First-principles data

When an interstitial arsenic atom (As_i) in 2H-tungsten(IV) selenide (best-case growth conditions for incorporation, μ_As = 0 eV with the elemental standard state as zero) is calculated with r²SCAN+rVV10 with HSE06 band edges (remark: a lower state may be missing; not checked against measurements), the E_f(q = +3, E_F = E_VBM) is 3.95 eV, the E_f(q = +2, E_F = E_VBM) is 3.89 eV, the E_f(q = +1, E_F = E_VBM) is 4.21 eV, the E_f(q = 0, E_F = E_VBM) is 4.36 eV, the E_f(q = -1, E_F = E_VBM) is 4.72 eV and the defect formation energy with E_F halfway between the VBM and CBM is 3.97 eV.
When an interstitial cobalt atom (Co_i) in wurtzite beryllia (best-case growth conditions for incorporation, μ_Co = 0 eV with the elemental standard state as zero) is calculated with r²SCAN with HSE06 band edges (remark: a lower state may be missing; the guest may have taken a host atom's site; not checked against measurements), the E_f(q = +2, E_F = E_VBM) is -0.01 eV.
When Ni on W's site in 2H-WS2 (P63/mmc) (in the growth that favours it most, with chemical potentials relative to the elements of -0.71 eV for Ni and -2.04 eV for W) is calculated with r²SCAN+rVV10 with HSE06 band edges (remark: the defect may not keep this charge in a larger cell; not checked against measurements), the E_f(q = +2, E_F = E_VBM) is 3.82 eV.
We ran HSE06 hybrid DFT on substitutional chromium on the zirconium site (Cr_Zr) in monoclinic zirconium oxide (P2_1/c, no. 14) (Δμ_i = 0 for all elements, relative to the elemental phases) (remark: a hybrid suits this metal reservoir poorly; not checked against measurements) and found that its E_f(q = -2, E_F = E_VBM) is 12.29 eV.
We ran r²SCAN with HSE06 band edges on substitutional antimony on the silicon site (Sb_Si) in α-trisilicon tetranitride (Wyckoff 6c, CN = 4 (N), d_avg = 1.74 Å, growth conditions minimizing the formation energy, with μ_Sb − μ_Sb(element) = 0 eV and μ_Si − μ_Si(element) = -1.6 eV) (remark: an unsure finite-size correction; not checked against measurements) and found that its E_f(q = -3, E_F = E_VBM) is 19.30 eV.
We ran r²SCAN with HSE06 band edges on substitutional lithium on the germanium site (Li_Ge) in GeSi3 (P-4m2, no. 115) (ordered alloy, under the most favorable growth conditions for the defect, Δμ_Li = -0.6 eV and Δμ_Ge = 0 eV relative to the elemental phases) (remark: not checked against measurements) and found that its E_f(q = -1, E_F = E_VBM) is 4.36 eV and its E_f(q = -2, E_F = E_VBM) is 5.16 eV.
When substitutional boron on the oxygen site (B_O) in anatase (titania) (optimal growth conditions for doping, B at -0.57 eV and O at -3.89 eV on a chemical-potential scale where the pure elements are 0) is calculated with r²SCAN with HSE06 band edges + a hydrogenic model with r²SCAN's band mass (remark: not checked against measurements), the E_f(q = +4, E_F = E_VBM) is -12.20 eV, the E_f(q = +3, E_F = E_VBM) is -8.64 eV, the E_f(q = +2, E_F = E_VBM) is -5.04 eV, the E_f(q = +1, E_F = E_VBM) is -1.43 eV and the E_f(q = 0, E_F = E_VBM) is 2.20 eV.
When substitutional carbon on the germanium site (C_Ge) in hexagonal germanium oxide (optimal growth conditions for doping, C at -1.89 eV and Ge at -3.08 eV on a chemical-potential scale where the pure elements are 0) is calculated with r²SCAN with HSE06 band edges (remark: not checked against measurements), the E_f(q = 0, E_F = E_VBM) is 1.92 eV, the E_f(q = -2, E_F = E_VBM) is 13.84 eV and the defect formation energy with E_F halfway between the VBM and CBM is 1.92 eV.